Calculated properties

When KSnBr3 (potassium tin tribromide) in Cmcm is calculated with DFT-r2SCAN, the calculated smallest direct gap is 2.486 eV.